DFT results

Q: What does r2SCAN with HSE06 band edges give for interstitial Cl in B-Nb2O5 (at the chemical-potential limit giving the lowest formation energy, Δμ(Cl) = -1.2 eV (elemental reference)) (remark: a lower state may be missing; not checked against measurements)?
A: The defect formation energy of the +3 charge state for EF at the valence band edge is -1.01 eV, the defect formation energy of the +2 charge state for EF at the valence band edge is 0.81 eV, the defect formation energy of the +1 charge state for EF at the valence band edge is 1.83 eV, the defect formation energy of the 0 charge state for EF at the valence band edge is 4.94 eV, the defect formation energy of the -1 charge state for EF at the valence band edge is 7.19 eV and the formation energy with the Fermi level at midgap is 3.86 eV.